Calculated properties

According to r2SCAN+rVV10 with HSE06 band edges, a Fm-3m KCl(110)/Pnma CaSnO3(100) heterostructure has a barrier height for holes going from the film to the substrate of 0.434 eV and a barrier height for electrons going from the substrate to the film of 2.82 eV.
According to r2SCAN+rVV10 with HSE06 band edges, a Fm-3m CaO(100)/R-3c AlF3(01-12) heterostructure has a barrier height for holes going from the film to the substrate of 8.18 eV and a barrier height for electrons going from the substrate to the film of 2.75 eV.
At the r2SCAN+rVV10 with HSE06 band edges level, a P4/nmm WO3(001)/P21/c La2Si2O7(011) heterostructure shows a barrier height for holes going from the film to the substrate of -1.48 eV and a barrier height for electrons going from the substrate to the film of -6.77 eV.
At the r2SCAN+rVV10 with HSE06 band edges level, a P63mc GaN(10-10)/R-3c Ga2O3(10-11) heterostructure, fit 2 shows a barrier height for holes going from the film to the substrate of 1.94 eV and a barrier height for electrons going from the substrate to the film of 0.505 eV. Experiment gives the interface of GaN with Ga2O3 a valence band offset of 1.4 eV (GaN's edge is the higher, polycrystalline Ga2O3, by oxidation, XPS Kraut method) and a conduction band offset of 0.1 eV (Ga2O3's edge is the higher, polycrystalline Ga2O3, by oxidation, XPS Kraut method).